Computed values

α-In2Se3-type monolayer of In2Se2Te (Se-In-Se-In-Te from the bottom), the polar form is the one with its fourfold metal below, in a form with sixfold metals and the middle anion centred (AbCaB), on the polar form's lattice
functional: DFT-LDA
remark: not checked against measurements; rough, as the gap is nearly or fully closed; the gap closes away from the polar form, so it's sensitive to the k-mesh
energy relative to the polar form: 111.67 meV per 5-atom cell